First-principles data

| formula | space group | theory | E<sub>form</sub> [eV per atom] |
|---|---|---|---|
| ZrCuSi2 | P4/nmm | DFT-r2SCAN | -0.54 |
| PuLi<sub>5</sub>Se<sub>4</sub> | Immm | DFT-r2SCAN | -1.52 |
| Y<sub>3</sub>Si<sub>5</sub> | Fdd2 | DFT-r2SCAN | -0.72 |
| aluminum monotelluride | R3m | r2SCAN+rVV10 | -0.44 |
| Pd<sub>2</sub>CuBaF<sub>8</sub> | P-1 | r2SCAN+U | -2.18 |
| In<sub>2</sub>FeLa<sub>6</sub> | P-62m | DFT-r2SCAN | -0.28 |
| Co<sub>2</sub>FeSc | R-3m | DFT-r2SCAN | -0.23 |
| Rh<sub>5</sub>TiMg<sub>4</sub> | P4/mmm | DFT-r2SCAN | -0.63 |
| Al<sub>9</sub>Pt<sub>2</sub>Ba | I4<sub>1</sub>/amd | DFT-r2SCAN | -0.55 |
| InPd<sub>6</sub>La | P4/mmm | DFT-r2SCAN | -0.64 |
| Cs3TlF6 | I4/mmm | DFT-r2SCAN | -2.58 |
| NpCuI<sub>6</sub> | C2/m | r2SCAN+rVV10 | -0.70 |